Computed values

PBEsol+DMFT run on RuBiSb (No. 14) finished: largest local d moment surviving at long times in the paramagnet = 0.000 μ_B, max. instantaneous d moment = 1.423 μ_B, mass enhancement factor = 1.113
PBEsol+DMFT run on Ru3PtAl4 (No. 166), neutral Al antisite on the Ru site (AlRu) (8-fold site), 32-atom simulation cell finished: largest local d moment surviving at long times in the paramagnet = 0.050 μ_B, max. instantaneous d moment = 1.361 μ_B
PBEsol+DMFT run on (100)-oriented Co2Pt3Ni4 surface (No. 12), 10.4-Å-thick slab finished: largest local d moment surviving at long times in the paramagnet = 1.842 μ_B, max. instantaneous d moment = 1.983 μ_B
PBEsol+DMFT run on Rb3RhF6 (No. 2), neutral F monovacancy (VF) (site 1 of 3), 30-atom simulation cell finished: largest local d moment surviving at long times in the paramagnet = 0.925 μ_B, max. instantaneous d moment = 1.099 μ_B
PBEsol+DMFT run on Mo6PtNi (No. 123) finished: largest local d moment surviving at long times in the paramagnet = 0.101 μ_B, max. instantaneous d moment = 1.767 μ_B
PBEsol+DMFT run on BaFeP (No. 129) finished: largest local d moment surviving at long times in the paramagnet = 0.269 μ_B, max. instantaneous d moment = 1.698 μ_B, mass enhancement factor = 1.237
PBEsol+DMFT run on Sr3HfNb2O9 (P4/mmm), neutral Sr vacancy (site 2 of 2), 30-atom cell finished: largest local d moment surviving at long times in the paramagnet = 0.167 μ_B, max. instantaneous d moment = 1.422 μ_B
PBEsol+DMFT run on VIn3O6 (No. 146) finished: largest local d moment surviving at long times in the paramagnet = 1.957 μ_B, max. instantaneous d moment = 2.142 μ_B
PBEsol+DMFT run on V2Se3 (No. 12) finished: largest local d moment surviving at long times in the paramagnet = 0.278 μ_B, max. instantaneous d moment = 1.873 μ_B
PBEsol+DMFT run on CsNiC2N2Br (No. 139) finished: largest local d moment surviving at long times in the paramagnet = 1.794 μ_B, max. instantaneous d moment = 1.866 μ_B
PBEsol+DMFT run on K2CuPbN6O12 (Fmmm) finished: largest local d moment surviving at long times in the paramagnet = 0.758 μ_B, max. instantaneous d moment = 0.907 μ_B
PBEsol+DMFT run on Y2CoAuC (No. 65) finished: largest local d moment surviving at long times in the paramagnet = 0.184 μ_B, max. instantaneous d moment = 1.487 μ_B, mass enhancement factor = 1.202
PBEsol+DMFT run on Bi2CuO4 (I4/mmm) finished: largest local d moment surviving at long times in the paramagnet = 0.296 μ_B, max. instantaneous d moment = 0.808 μ_B, mass enhancement factor = 2.390
PBEsol+DMFT run on Ta2Pt9Ni (No. 123), neutral Ta monovacancy (VTa), 24-atom simulation cell finished: largest local d moment surviving at long times in the paramagnet = 0.734 μ_B, max. instantaneous d moment = 1.106 μ_B
PBEsol+DMFT run on Fe2AlB2 MAB phase finished: largest local d moment surviving at long times in the paramagnet = 0.704 μ_B, max. instantaneous d moment = 1.780 μ_B, mass enhancement factor = 2.217
PBEsol+DMFT run on VSb3Se8 (R-3m), sheet, 1 layer finished: largest local d moment surviving at long times in the paramagnet = 1.666 μ_B, max. instantaneous d moment = 2.322 μ_B
PBEsol+DMFT run on Al6C3N2 (R-3m), Cu substituting for Al (next to 3 C), 16.7% Cu finished: largest local d moment surviving at long times in the paramagnet = 0.014 μ_B, max. instantaneous d moment = 0.599 μ_B
PBEsol+DMFT run on NiAg2CuO4 (P2/m), Mg substituting for Ni, 1 in 4 finished: largest local d moment surviving at long times in the paramagnet = 0.737 μ_B, max. instantaneous d moment = 1.249 μ_B
PBEsol+DMFT run on TbPd2Sn (Fm-3m), (110) surface, 4.7 Å film finished: largest local d moment surviving at long times in the paramagnet = 0.011 μ_B, max. instantaneous d moment = 0.713 μ_B, mass enhancement factor = 1.008
PBEsol+DMFT run on cubic perovskite BaNbO3, Mo incorporated on the Nb sublattice (MoNb), 1 out of 8 finished: largest local d moment surviving at long times in the paramagnet = 1.616 μ_B, max. instantaneous d moment = 2.253 μ_B
PBEsol+DMFT run on NiO (No. 131) finished: largest local d moment surviving at long times in the paramagnet = 1.804 μ_B, max. instantaneous d moment = 1.860 μ_B
PBEsol+DMFT run on Zr2WTiTe8 (No. 12) finished: largest local d moment surviving at long times in the paramagnet = 0.120 μ_B, max. instantaneous d moment = 1.566 μ_B, mass enhancement factor = 1.028
PBEsol+DMFT run on Ba4CrCuF12 (No. 12) finished: largest local d moment surviving at long times in the paramagnet = 2.923 μ_B, max. instantaneous d moment = 3.002 μ_B
PBEsol+DMFT run on Y2NiF8 (No. 12), neutral F monovacancy (VF) (next to 1 Ni and 1 Y), 33-atom simulation cell finished: largest local d moment surviving at long times in the paramagnet = 1.935 μ_B, max. instantaneous d moment = 1.952 μ_B
PBEsol+DMFT run on NbRhCo4 (No. 216), neutral Rh antisite on the Nb site (RhNb), 24-atom simulation cell finished: largest local d moment surviving at long times in the paramagnet = 0.630 μ_B, max. instantaneous d moment = 1.742 μ_B
PBEsol+DMFT run on MnPd3Ga2 (P4/mmm), (110) surface, 4.4 Å film finished: largest local d moment surviving at long times in the paramagnet = 4.096 μ_B, max. instantaneous d moment = 4.159 μ_B
PBEsol+DMFT run on (001)-oriented RuFeIr3 surface (No. 12), 10.2-Å-thick slab finished: largest local d moment surviving at long times in the paramagnet = 1.103 μ_B, max. instantaneous d moment = 2.145 μ_B, mass enhancement factor = 1.565
PBEsol+DMFT run on CaSc4NiO8 (R3m) finished: largest local d moment surviving at long times in the paramagnet = 1.879 μ_B, max. instantaneous d moment = 1.915 μ_B
PBEsol+DMFT run on CrPt6Sb (P4/mmm) finished: largest local d moment surviving at long times in the paramagnet = 3.844 μ_B, max. instantaneous d moment = 4.011 μ_B
PBEsol+DMFT run on NaMnBi (No. 129) finished: largest local d moment surviving at long times in the paramagnet = 4.645 μ_B, max. instantaneous d moment = 4.684 μ_B
PBEsol+DMFT run on TaCo2Al (No. 225), Cu incorporated on the Co sublattice (CuCo), 1 out of 16 finished: largest local d moment surviving at long times in the paramagnet = 0.548 μ_B, max. instantaneous d moment = 1.469 μ_B
PBEsol+DMFT run on (100)-oriented FePtNi2 surface (No. 119), 3.6-Å-thick slab finished: largest local d moment surviving at long times in the paramagnet = 2.901 μ_B, max. instantaneous d moment = 3.007 μ_B